Simulation summary

## LiLa2FeO6 (R-3), F substituting for O, 1 in 24
DFT-HSE06 results
remark: not the ground state; doubtful: it includes the strain energy of another functional's geometry
ΔE_sub: -2.15 eV

## Cd3Mg3S2Se4 (P3m1), arsenic atom occupying a sulfur lattice site (next to 4 Mg), 1 in 8
DFT-PBEsol results
ΔE_sub: 3.26 eV

## Pd5Co (R32), ruthenium atom occupying a cobalt lattice site, 1 in 4
DFT-HSE06 results
remark: doubtful: it includes the strain energy of another functional's geometry
ΔE_sub: 1.02 eV

## Ga2In5P4As3 (Cm), silicon atom occupying a phosphorus lattice site (site 3 of 4), 1 in 12
SevenNet-l3i5 (machine-learned potential) results
ΔE_sub: 1.16 eV

## IrNiCuS4 (Imma), manganese atom occupying a nickel lattice site, 1 in 4
DFT-PBEsol results
ΔE_sub: -0.78 eV

## Cs2K2ZnSb2 (R-3m), Te substituting for Sb, 1 in 8
DFT-PBEsol results
ΔE_sub: -0.22 eV

## SnCa2O4 (Pbam), scandium atom occupying a tin lattice site, 1 in 4
DFT-PBEsol results
ΔE_sub: -2.30 eV

## Hg2CdSTe2 (Cm), lithium atom occupying a cadmium lattice site, 1 in 6
r²SCAN+D3(BJ)+SOC results
remark: doubtful: it includes the strain energy of another functional's geometry
ΔE_sub: -0.54 eV